DFT results

When HfTeO<sub>5</sub> (space group C2/c, No. 15) (at 300 K) is calculated with r²SCAN, the upper cut-off frequency enclosing 50% of the integrated spectral thermal conductivity κ(ω) for 100 nm grains is 107 cm^-1 and the upper cut-off frequency enclosing 90% of the integrated spectral thermal conductivity κ(ω) for 100 nm grains is 231 cm^-1.
We ran r2SCAN+U on NiV(PO<sub>4</sub>)<sub>2</sub> (space group P2<sub>1</sub>/m, No. 11) (at 600 K) and found that its upper cut-off frequency enclosing 50% of the integrated spectral thermal conductivity κ(ω) for 100 nm grains is 89 cm^-1 and its upper cut-off frequency enclosing 90% of the integrated spectral thermal conductivity κ(ω) for 100 nm grains is 214 cm^-1.
When SrCaAl<sub>4</sub>O<sub>8</sub> (space group Imm2, No. 44) (at 600 K) is calculated with r²SCAN, the upper cut-off frequency enclosing 50% of the integrated spectral thermal conductivity κ(ω) for 100 nm grains is 141 cm^-1 and the upper cut-off frequency enclosing 90% of the integrated spectral thermal conductivity κ(ω) for 100 nm grains is 706 cm^-1.
When BaAl<sub>2</sub>Sb<sub>2</sub>O<sub>7</sub> (space group R32, No. 155) (at 300 K) is calculated with r²SCAN, the upper cut-off frequency enclosing 50% of the integrated spectral thermal conductivity κ(ω) for 100 nm grains is 52 cm^-1 and the upper cut-off frequency enclosing 90% of the integrated spectral thermal conductivity κ(ω) for 100 nm grains is 180 cm^-1.
When GaTaO<sub>4</sub> (space group Pna2<sub>1</sub>, No. 33) (at 600 K) is calculated with r²SCAN, the upper cut-off frequency enclosing 50% of the integrated spectral thermal conductivity κ(ω) for 100 nm grains is 74 cm^-1 and the upper cut-off frequency enclosing 90% of the integrated spectral thermal conductivity κ(ω) for 100 nm grains is 340 cm^-1.
When TaSe3 (space group P21/m) (at 600 K) is calculated with r2SCAN+rVV10, the upper cut-off frequency enclosing 50% of the integrated spectral thermal conductivity κ(ω) for 100 nm grains is 47 cm^-1 and the upper cut-off frequency enclosing 90% of the integrated spectral thermal conductivity κ(ω) for 100 nm grains is 155 cm^-1.
We ran r2SCAN+U+rVV10 on VBr2 (space group P-3m1) (at 300 K) and found that its upper cut-off frequency enclosing 50% of the integrated spectral thermal conductivity κ(ω) for 100 nm grains is 65 cm^-1 and its upper cut-off frequency enclosing 90% of the integrated spectral thermal conductivity κ(ω) for 100 nm grains is 109 cm^-1.
When AgIn<sub>3</sub>As<sub>2</sub>S<sub>2</sub> (space group P-4m2, No. 115) (at 300 K) is calculated with r2SCAN+rVV10, the upper cut-off frequency enclosing 50% of the integrated spectral thermal conductivity κ(ω) for 100 nm grains is 53 cm^-1 and the upper cut-off frequency enclosing 90% of the integrated spectral thermal conductivity κ(ω) for 100 nm grains is 131 cm^-1.